pristine (111) facet of Ir, ordered monolayer of the thiol C10H5F17S (R-SH → RS* + ½ H2, R = 1H,1H,2H,2H-perfluorodecyl), molecular coverage 2.62 nm⁻², 1 per periodic cell by rev-vdW-DF2 (remark: this kind of calculation missed its lab check; such tilts were far too large) → tail-group tilt (from surface normal) 50 deg
pristine (111) facet of Rh, ordered monolayer of the phosphonic acid C8H19O3P (R-PO(OH)2 → RPO3* + H2, R = octyl), molecular coverage 3.22 nm⁻², 1 per periodic cell by rev-vdW-DF2 (remark: this kind of calculation missed its lab check; such tilts were far too large) → tail-group tilt (from surface normal) 51 deg